{"formula": "C2/m Ni3Sn4(100)/Pmc21 AlInN2(100) [wurtzite (11-20)] interface", "xc": "r2SCAN+rVV10", "shortest nearest-neighbour distance across the interface [Å]": 1.85, "interface dipole potential step ΔV [eV]": 0.479}
{"formula": "Pa-3 CoS2(100)/I41/amd In2S3(001) interface", "xc": "r2SCAN+rVV10", "shortest nearest-neighbour distance across the interface [Å]": 2.74, "interface dipole potential step ΔV [eV]": -0.409}
{"formula": "P63/mmc AuSn(10-11) on Fm-3m PbTe(100)", "xc": "r2SCAN+rVV10", "shortest nearest-neighbour distance across the interface [Å]": 2.72, "interface dipole potential step ΔV [eV]": 0.547}
{"formula": "P42/mnm IrO2(101)/P312 SrGeTeO6(11-20) interface", "xc": "r2SCAN+rVV10", "shortest nearest-neighbour distance across the interface [Å]": 1.96, "interface dipole potential step ΔV [eV]": -0.927}
{"formula": "I4/mcm Ta2Ni(101)/Fm-3m ZrO2(110) interface", "xc": "r2SCAN+rVV10", "shortest nearest-neighbour distance across the interface [Å]": 2.00, "interface dipole potential step ΔV [eV]": 1.17}
{"formula": "P42/mnm RuO2(100) on P41212 TeO2(101)", "xc": "r2SCAN+rVV10", "shortest nearest-neighbour distance across the interface [Å]": 1.95, "interface dipole potential step ΔV [eV]": 0.636}
{"formula": "Im-3m W(110) on P-1 HfZrO4(101) [baddeleyite (-101)], fit 3", "xc": "r2SCAN+rVV10", "shortest nearest-neighbour distance across the interface [Å]": 1.90, "interface dipole potential step ΔV [eV]": 1.19}
{"formula": "P6/mmm YbSi2(11-20) on Fm-3m Cs2PtCl6(111)", "xc": "r2SCAN+rVV10", "shortest nearest-neighbour distance across the interface [Å]": 2.23, "interface dipole potential step ΔV [eV]": -1.57}